Simulation summary

Sn₂Mg₂GeO₈ (C2/m), Ga substituting for Sn, site fraction 1/4 | HSE06 | ΔE_sub 1.22 eV
NbTa₄VC₆ (P3m1), Ti substituting for vanadium, site fraction 1/4 | r2SCAN+rVV10 | ΔE_sub -1.31 eV
AlYLa₂O₆ (R3̄), Ca substituting for Y, site fraction 1/4 | r2SCAN | ΔE_sub 4.03 eV
FeLa₂LiO₆ (R3̄), Sc substituting for Fe, site fraction 1/4 | r2SCAN+rVV10 (remark: not the ground state) | ΔE_sub -1.03 eV
Ag₂Au₉Sr₃ (C2/m), Ni substituting for Au (8-fold site), site fraction 1/18 | PBEsol | ΔE_sub 0.71 eV
A15 niobium-germanium, Al substituting for Nb, site fraction 1/24 | r2SCAN | ΔE_sub -0.17 eV
Ni₅B₃ (Fmmm), Pt substituting for Ni (4-fold site), site fraction 1/20 | r2SCAN | ΔE_sub 1.25 eV
AlTi₂C MAX phase (P6₃/mmc), Mg substituting for Ti, site fraction 1/16 | r2SCAN | ΔE_sub 2.52 eV
Pd₂PtRu₃Si₃ (Pm), Ag substituting for Pt, site fraction 1/4 | PBEsol | ΔE_sub 1.64 eV
AlFe₈ (I4/mmm), Co substituting for Fe (next to 1 Al and 13 Fe), site fraction 1/24 | PBEsol | ΔE_sub 0.01 eV
ordered Mg₀.₇₅Hg₀.₂₅Te (P4̄3m), P substituting for Te, site fraction 1/16 | SevenNet-l3i5+D3(BJ) (machine-learned potential) | ΔE_sub 0.57 eV
In6GaPAs6 (Cm), S substituting for As (site 2 of 6), 1 in 18 | r2SCAN (remark: doubtful) | ΔE_sub -0.17 eV
BiZnTi₆ (Pm3̄), Pb substituting for Bi, site fraction 1/4 | OFR2 (remark: doubtful: it includes the strain energy of another functional's geometry) | ΔE_sub 0.12 eV
orthorhombic PtSi (Pnma), Re substituting for Pt, 1 in 16 | BEEF-vdW | ΔE_sub 0.54 eV
TaLaCa₂O₆ (R3̄), Zr substituting for Ta, site fraction 1/7 | r2SCAN+D3(BJ)-ATM | ΔE_sub 1.87 eV
SrAl2Te4 (P4/nbm), Mg substituting for Al (site 2 of 2), 1 in 8 | r2SCAN | ΔE_sub 0.32 eV